Formula  Space group  System  Functional  Remark  Result
Si(100)-(2×1):H,OH (one of each per dimer, OH at the same end of every dimer in a row)  -  band of the wag of CH2 bonded to C and N (mixed with the umbrella of CH3 bonded to C; 3 modes per cell) at the reacting site after the step O-H* + Hf(NEtMe)4 → O-Hf(NEtMe)3* + HNEtMe, 1.2 nm² supercell  GGA-PBEsol  not checked against measurements; the product may have lower forms  infrared intensity per cell for polarization perpendicular to the surface 4.6 km/mol
chromium impurity at the (10-12)[1-210] symmetric tilt boundary in hexagonal close-packed ruthenium  -  one segregated atom for every 0.69 nm² of boundary  GGA-PBEsol  only its sign in r2SCAN was checked against measurements  Rice-Wang strengthening energy per solute atom (positive = strengthening, negative = embrittling), solute left at its as-cleaved site 0.61 eV
amorphous In-Ga oxide (In:Ga = 1:1)  -  O atom (neighbours Ga at 1.87 Å (which has 4 O), In at 2.04 Å (4 O), In at 2.20 Å (4 O); 2.53 Å from the defect) at an O vacancy (charge 0; the missing O was bonded to 3 In; nearest metals In at 1.8 Å, In at 2.0 Å, In at 2.0 Å, Ga at 3.2 Å and In at 3.6 Å)  r²SCAN ΔSCF  not checked against measurements; a learned potential made the glass  ΔEB(O 1s) with respect to the pristine-film O average -0.30 eV
amorphous InZnO_x (In/Zn = 1/1)  -  O atom (bonded to 3 In and 1 Zn; 2.77 Å from the defect) at interstitial H (charge -1; as H on metal; nearest metals In at 1.8 Å, Zn at 2.3 Å, Zn at 2.7 Å, Zn at 2.9 Å and Zn at 3.0 Å)  r²SCAN  such values missed their lab check; a learned potential made the glass; usually not the lowest form at this charge; includes a lasting rearrangement of the glass  C_Q (e²qQ/h) of ¹⁷O 2.01 MHz; EFG asymmetry parameter η 0.23
*CH3C(O)CHC(O)CHO → *CH3C(O)CHC(O)CO + *H over Cu(111)  -  -  RPBE//rev-vdW-DF2  not checked against measurements  ΔEr (each adsorbed species calculated separately) 0.15 eV
α-quartz silica  P3221  Fe(i), total magnetization (μB): 3 for q = -1, 2 for q = -2, metastable minimum for q = -1  HISS  such values missed their lab check  photoluminescence linewidth at 0 K for recombination of a valence-band hole with the defect in charge state -2 0.54 eV
gaseous Hf(vinyl)4  -  name: tetravinylhafnium  B2GP-PLYP-D3(BJ)//ωB97X-D3(BJ)  not checked against measurements  ionisation energy (vertical) 9.26 eV; adiabatic ionisation energy to the rearranged cation 5.62 eV; adiabatic EA 0.32 eV; VDE (anion) 0.57 eV
monoclinic (P21/c) ZrO2 with Gd on 12.5% of the cation sites, Si on 6.25% of the cation sites and compensating vacancies on 3.12% of the O sites  -  stress-free, one quasi-random Zr26Gd4Si2O62 cell  r²SCAN+rVV10  -  lattice parameter β of the monoclinic cell 99.0 °; volume per cation 35.72 Å³